At the r2SCAN level, the lutetium copper zinc arsenide LuCuZnAs2 (No. 10) shows a volume of 18.8 Å³ per atom. At the r2SCAN level, CdMn5Al4As4Se6 (R3m) shows a maximum magnetic moment on an individual atom of 4.25 μB, a saturation magnetic polarisation J_s of 0.00 T and a magnetic energy difference ΔE = E_other − E_FM (lowest-energy other order) of -115 meV per magnetic atom. According to r2SCAN+U, Ni2Cr2Ge2O9 (No. 165) (remark: the magnetic order is undecided) has a maximum magnetic moment on an individual atom of 2.37 μB and a magnetic energy difference ΔE = E_other − E_FM (lowest-energy other order) of -45.4 meV per magnetic atom. As measured, Gd2O3 (bixbyite, Ia-3) has a band gap of 5.3 eV. According to HSE06, the gadolinium oxide Gd2O3 (No. 12) has a calculated direct gap E_g^dir of 5.25 eV and a calculated E_g (with SOC) of 5.24 eV. According to r2SCAN, the scandium tantalum oxide Sc3TaO7 (No. 8) has a bulk modulus of 146 GPa. According to r2SCAN, KBa3O2 (Pmmn) has a magnetic moment per atom of 0.00 μB per atom. At the HSE06 level, CaFeO3 (P21/c) shows a ΔH_f of -2.06 eV/atom. In experiments on MgAl2O4 (Fd-3m), the thermal conductivity is 0.15 W/(cm K) (spinel, single crystal, 298 K). At the Boltzmann equation in r2SCAN level, MgAl2O4 spinel (No. 227) shows an off-diagonal share of the lattice thermal conductivity at 300 K from r2SCAN Boltzmann transport of 3.38 %, a ratio of κ_L in the most conductive direction to that in the least conductive at 300 K (Boltzmann transport, r²SCAN) of 1.00, a smallest principal value of the lattice thermal conductivity tensor at 300 K from the Boltzmann transport equation with r²SCAN of 35.76 W/(m·K), a r2SCAN BTE mode-averaged phonon linewidth normalized by frequency at 300 K of 0.77 %, a κ_l,avg (300 K, phonon BTE, r2SCAN) of 35.76 W/(m·K) and an average lattice thermal conductivity at 300 K for a grain size of 20 nm (r2SCAN) of 10.2 W/(m·K). According to HSE06, on the structure from r2SCAN+U, of the electrons alone, at long wavelengths, the manganese iron fluoride MnFeF5 (No. 15) has a n_max − n_min of 0.132 and an index of refraction of 1.602. At the r2SCAN level, the (210) face of rubidium bismuth oxide RbBiO3 (No. 221) shows a surface energy σ of 0.80 J m⁻². At the linear response in r2SCAN level, the niobium technetium nitride NbTcN (No. 129) (spin-orbit: if heavy) shows a λ_e-ph of 0.64. According to r2SCAN, at 300 K with vibrations, the yttrium ruthenium oxide Y5Ru2O12 (No. 12) has a phonon-corrected volume V at 300 K from the r2SCAN meta-GGA of 13.21 Å³ per atom.